## Al2As3B2P [Cm, no. 8]
hybrid DFT (HSE06) results
computed band gap: 1.1 eV

## intermetallic HfNi [P4/nmm, no. 129]
MACE-MPA-0 (machine-learned potential) results
volume per atom: 16 Å³/atom

## Sc2ZnAl3 [R-3m], +0.75% biaxial strain in the (0001) plane
hybrid DFT (HSE06) results
remark: without LO-TO splitting
highest optical phonon frequency at Γ: 426 cm-1

## O [P42/mnm]
r2SCAN+D3(BJ)-ATM results
total magnetic moment per atom: 1.0 μ_B/atom

## Ga2STe2 [Imm2]
DFT (r2SCAN) results
a: 4.139 angstrom
lattice parameter b: 12.02 angstrom
c: 5.881 angstrom
density: 4.845 g cm⁻³
nearest-neighbor distance averaged over all atoms: 2.395 angstrom
minimum first-shell distance around Te: 2.644 angstrom

## CaPbWO6 (calcium lead tungsten oxide) [P312, no. 149]
PET-MAD-S 1.6 (machine-learned potential) results
isotropic shear modulus μ (Hill approximation): 38.95 GPa
E_VRH: 103.3 GPa
elastic tensor component C11: 215.1 GPa
elastic tensor component C12: 128.3 GPa
elastic tensor component C13: 57.66 GPa
elastic tensor component C33: 95.80 GPa

## intermetallic BaRh2Sn [R-3m, no. 166]
DFT (r2SCAN) results
a: 4.575 angstrom
c: 16.77 angstrom
density: 7.567 g cm⁻³
nearest-neighbor distance averaged over all atoms: 2.788 angstrom

## ordered Cd0.75Hg0.25Se0.5Te0.5 [P3m1, no. 156]
PET-OMat-S (machine-learned potential) results
remark: without LO-TO splitting
highest optical phonon frequency at Γ: 174 cm-1